{"formula": "graphene with an adsorbed Mn_6 cluster", "case": "unreacted adsorbed state", "xc": "r2SCAN+rVV10", "remark": "this method missed its lab check; the flat form may be barely stable, or a saddle", "energy of the heaped or upright form less the flat-lying form [eV]": -2.01}
{"formula": "Co_4 cluster on the clean Ta-terminated θ-TaN(0001) surface", "case": "unreacted adsorbed state", "xc": "r2SCAN+rVV10", "remark": "this method missed its lab check; the program warned about an electronic state; the slab's magnetism may be an artefact; its magnetic state differs between methods", "energy of the heaped or upright form less the flat-lying form [eV]": 1.56}
{"formula": "a 4-atom Mg cluster on Cu(111)", "case": "unreacted with the surface", "xc": "r2SCAN+rVV10", "remark": "this method missed its lab check", "energy of the heaped or upright form less the flat-lying form [eV]": 1.02}
{"formula": "a 5-atom Al cluster on Ru(0001), with a full layer of H in fcc hollows", "case": "unreacted with the surface", "xc": "r2SCAN+rVV10", "remark": "this method missed its lab check; a larger cell may hold a lower, longer shape; rests on an intact structure that is metastable against reacting with the surface", "energy of the heaped or upright form less the flat-lying form [eV]": 0.39}
{"formula": "5-atom Cu cluster on α-SiO2(101) (cristobalite) with a surface Cl density of 4.9 nm⁻²", "case": "unreacted adsorbed state", "xc": "rev-vdW-DF2", "remark": "the same calculation in r2SCAN+rVV10 missed its lab check; the program warned about an electronic state; the flat form isn't level", "energy of the heaped or upright form less the flat-lying form [eV]": -0.13}
{"formula": "2-atom Au nanocluster on adsorbate-free beta-Si3N4(0001)", "case": "unreacted adsorbed state", "xc": "HSE06+D3(BJ)//r2SCAN+rVV10", "remark": "the same calculation in r2SCAN+rVV10 missed its lab check; the surface is metastable, as it has a lower form; the flat form isn't level", "energy of the heaped or upright form less the flat-lying form [eV]": 0.76}
{"formula": "4-atom Al cluster on H-passivated Si(111) with one H per surface Si atom", "case": "unreacted adsorbed state", "xc": "HSE06+D3(BJ)//r2SCAN+rVV10", "remark": "the same calculation in r2SCAN+rVV10 missed its lab check; rests on an intact structure that is metastable against reacting with the surface; the flat form may be barely stable, or a saddle; the heaped form may be barely stable, or a saddle; the flat form isn't level", "energy of the heaped or upright form less the flat-lying form [eV]": 0.39}
{"formula": "adsorbed Cu 5-mer on clean rutile-type TiO2(110)", "case": "unreacted adsorbed state", "xc": "r2SCAN+rVV10", "remark": "this method missed its lab check; depends on the slab's thickness", "energy of the heaped or upright form less the flat-lying form [eV]": 0.68}
{"formula": "Mo5 cluster on Pt(111)", "case": "unreacted adsorbed state", "xc": "r2SCAN+rVV10", "remark": "this method missed its lab check; rests on an intact structure that is metastable against reacting with the surface; the program warned about an electronic state", "energy of the heaped or upright form less the flat-lying form [eV]": 0.61}
{"formula": "a 4-atom Cu cluster on bare hexagonal La2O3(0001)", "case": "unreacted with the surface", "xc": "HSE06+D3(BJ)//r2SCAN+rVV10", "remark": "the same calculation in r2SCAN+rVV10 missed its lab check", "energy of the heaped or upright form less the flat-lying form [eV]": 0.25}
{"formula": "a 6-atom Al cluster on Rh(111)", "case": "unreacted with the surface", "xc": "r2SCAN+rVV10", "remark": "this method missed its lab check; a larger cell may hold a lower, longer shape; the program warned about an electronic state; the slab's magnetism may be an artefact", "energy of the heaped or upright form less the flat-lying form [eV]": 2.63}
{"formula": "Mo_2 cluster supported on a WSe2 monolayer", "case": "unreacted adsorbed state", "xc": "DFT (PBEsol)", "remark": "the same calculation in r2SCAN+rVV10 missed its lab check; rests on an intact structure that is metastable against reacting with the surface", "energy of the heaped or upright form less the flat-lying form [eV]": 0.20}
{"formula": "4-atom Cu nanocluster on the (100) face of Si0.5Ge0.5 (2×1 reconstruction, each dimer atom bearing one hydrogen atom)", "case": "unreacted adsorbed state", "xc": "rev-vdW-DF2", "remark": "the same calculation in r2SCAN+rVV10 missed its lab check; an atom lies within the surface; rests on an intact structure that is metastable against reacting with the surface; the flat form isn't level", "energy of the heaped or upright form less the flat-lying form [eV]": 0.15}
{"formula": "a 6-atom Mn cluster on bare monoclinic HfO2(-111)", "case": "unreacted with the surface", "xc": "r2SCAN+rVV10", "remark": "this method missed its lab check; the flat form isn't level", "energy of the heaped or upright form less the flat-lying form [eV]": 0.04}
{"formula": "cluster of 4 Ta atoms on the bare (0001) surface of α-Al2O3", "case": "unreacted adsorbed state", "xc": "r2SCAN+rVV10", "remark": "this method missed its lab check; the flat form isn't level", "energy of the heaped or upright form less the flat-lying form [eV]": 0.61}
{"formula": "Nb_6 cluster supported on a MoS2 monolayer", "case": "unreacted adsorbed state", "xc": "rev-vdW-DF2", "remark": "the same calculation in r2SCAN+rVV10 missed its lab check", "energy of the heaped or upright form less the flat-lying form [eV]": -2.44}
{"formula": "Ti_5/O-TiN(111) (full O layer on the next N sites)", "case": "unreacted adsorbed state", "xc": "r2SCAN+rVV10", "remark": "this method missed its lab check; rests on an intact structure that is metastable against reacting with the surface; its magnetic state differs between methods; an idealized termination", "energy of the heaped or upright form less the flat-lying form [eV]": 0.61}
{"formula": "6-atom palladium nucleus on the clean AlN(10-10) surface", "case": "unreacted adsorbed state", "xc": "DFT (PBEsol)", "remark": "the same calculation in r2SCAN+rVV10 missed its lab check; a larger cell may hold a lower, longer shape; the program warned about an electronic state", "energy of the heaped or upright form less the flat-lying form [eV]": 0.34}
{"formula": "a 6-atom Rh cluster on bare WC(0001), ending in W", "case": "unreacted with the surface", "xc": "r2SCAN+rVV10", "remark": "this method missed its lab check; a larger cell may hold a lower, longer shape", "energy of the heaped or upright form less the flat-lying form [eV]": 2.69}
{"formula": "a 4-atom Ta cluster on Al(111)", "case": "unreacted with the surface", "xc": "DFT (PBEsol)", "remark": "the same calculation in r2SCAN+rVV10 missed its lab check; rests on an intact structure that is metastable against reacting with the surface", "energy of the heaped or upright form less the flat-lying form [eV]": 0.95}
{"formula": "a 2-atom Sb cluster on Ti(0001)", "case": "unreacted with the surface", "xc": "DFT (PBEsol)", "remark": "the same calculation in r2SCAN+rVV10 missed its lab check; the program warned about an electronic state; the slab's magnetism may be an artefact", "energy of the heaped or upright form less the flat-lying form [eV]": 3.71}
{"formula": "Rh_3 cluster supported on a WS2 monolayer", "case": "unreacted adsorbed state", "xc": "DFT (PBEsol)", "remark": "the same calculation in r2SCAN+rVV10 missed its lab check", "energy of the heaped or upright form less the flat-lying form [eV]": 0.80}
{"formula": "6-atom ruthenium nucleus on the clean GaN(10-10) surface", "case": "unreacted adsorbed state", "xc": "r2SCAN+rVV10", "remark": "this method missed its lab check; a larger cell may hold a lower, longer shape; the flat form isn't level", "energy of the heaped or upright form less the flat-lying form [eV]": 0.37}
{"formula": "Ti6 cluster on W(110)", "case": "unreacted adsorbed state", "xc": "DFT (PBEsol)", "remark": "the same calculation in r2SCAN+rVV10 missed its lab check", "energy of the heaped or upright form less the flat-lying form [eV]": 2.12}
{"formula": "a 6-atom In cluster on bare MgO(100)", "case": "unreacted with the surface", "xc": "r2SCAN+rVV10", "remark": "this method missed its lab check", "energy of the heaped or upright form less the flat-lying form [eV]": 0.50}
{"formula": "a 6-atom In cluster on Ta(110)", "case": "unreacted with the surface", "xc": "DFT (PBEsol)", "remark": "the same calculation in r2SCAN+rVV10 missed its lab check; a larger cell may hold a lower, longer shape", "energy of the heaped or upright form less the flat-lying form [eV]": 0.87}
{"formula": "a 4-atom Sb cluster on monolayer h-BN", "case": "unreacted with the surface", "xc": "r2SCAN+rVV10", "remark": "this method missed its lab check", "energy of the heaped or upright form less the flat-lying form [eV]": -1.68}
{"formula": "Ir_4 cluster supported on a MoSe2 monolayer", "case": "unreacted adsorbed state", "xc": "HSE06+D3(BJ)//r2SCAN+rVV10", "remark": "the same calculation in r2SCAN+rVV10 missed its lab check; the program warned about an electronic state", "energy of the heaped or upright form less the flat-lying form [eV]": -1.06}
{"formula": "4-atom molybdenum nucleus on the clean TaC(100) surface", "case": "unreacted adsorbed state", "xc": "DFT (PBEsol)", "remark": "the same calculation in r2SCAN+rVV10 missed its lab check", "energy of the heaped or upright form less the flat-lying form [eV]": 3.12}
{"formula": "a 4-atom In cluster on Co(0001)", "case": "unreacted with the surface", "xc": "r2SCAN+rVV10", "remark": "this method missed its lab check", "energy of the heaped or upright form less the flat-lying form [eV]": 0.90}
{"formula": "Bi4 cluster on Mo(110)", "case": "unreacted adsorbed state", "xc": "r2SCAN+rVV10", "remark": "this method missed its lab check; a much lower form may have been missed", "energy of the heaped or upright form less the flat-lying form [eV]": 5.62}